Computed values

NiAs-type CrTe(11-20), film thickness 8.3 Å
functional: PBE
surface energy σ: 0.45 J m⁻²

hexagonal WN(10-10) (space group P6<sub>3</sub>mc, #186), film thickness 5.0 Å
functional: r2SCAN
surface energy σ: 1.13 J m⁻²

rhombohedral AuAg(11-20) (space group R-3m, #166), film thickness 7.3 Å
functional: SevenNet-0 (machine-learned potential)
surface energy σ: 0.88 J m⁻²

tetragonal CuMgO2 (space group I4_1/amd), (001) face, 6.8 Å thick
functional: PW91
remark: doubtful: it includes the strain energy of another functional's geometry
surface energy σ: 0.25 J m⁻²

monoclinic HfTiSi<sub>2</sub>(010) (space group P2<sub>1</sub>/m, #11), film thickness 5.5 Å
functional: PBE
remark: doubtful: it includes the strain energy of another functional's geometry
surface energy σ: 1.86 J m⁻²

SrSO3 (space group P21/m), (010) surface, 7.9 Å film
functional: r2SCAN
surface energy σ: 0.67 J m⁻²

hexagonal CdS(11-20), film thickness 10.5 Å
functional: MACE-MPA-0 (machine-learned potential)
surface energy σ: 0.29 J m⁻²

rhombohedral AlInO<sub>3</sub>(11-20) (space group R3c, #161), film thickness 5.2 Å
functional: LDA
remark: doubtful: it includes the strain energy of another functional's geometry
surface energy σ: 1.51 J m⁻²

η2-AlCu(010), film thickness 6.0 Å
functional: LDA
surface energy σ: 1.54 J m⁻²

MgZn2O3 (space group Imm2), (010) surface, 9.8 Å film
functional: SevenNet-l3i5+D3(BJ) (machine-learned potential)
surface energy σ: 1.21 J m⁻²

C14 TaCo<sub>2</sub>(10-10) (space group P6<sub>3</sub>/mmc, #194), film thickness 4.1 Å
functional: r2SCAN+rVV10
remark: doubtful: it includes the strain energy of another functional's geometry
surface energy σ: 3.20 J m⁻²

CsCl-type TlI(110), film thickness 8.9 Å
functional: LDA
remark: doubtful: it includes the strain energy of another functional's geometry
surface energy σ: 0.21 J m⁻²

chalcopyrite ZnGeP<sub>2</sub>(110), film thickness 5.8 Å
functional: PET-OMat-S+D3(BJ) (machine-learned potential)
surface energy σ: 1.05 J m⁻²

Zn3STe2 (space group I-4m2), (100) surface, 6.3 Å film
functional: Stillinger-Weber (force field)
surface energy σ: 0.81 J m⁻²

tetragonal GdFe<sub>2</sub>Sb<sub>2</sub>(101) (space group I4/mmm, #139), film thickness 3.8 Å
functional: PBE
surface energy σ: 0.79 J m⁻²

trigonal KMgNiO<sub>6</sub>I(11-20) (space group P312, #149), film thickness 10.4 Å
functional: PET-OMat-S (machine-learned potential)
surface energy σ: 0.98 J m⁻²